Calculated properties

NiSiP$_{2}$(11$\bar{2}$0) (P3m1, no. 156), 6.9-Å-thick slab
functional: PET-OMat-S (machine-learned potential)
specific surface energy: 0.88 J/m^2

MoTi(010) (Pmmn, no. 59), 6.7-Å-thick slab
functional: HSE06
remark: doubtful: it includes the strain energy of another functional's geometry
specific surface energy: 2.61 J/m^2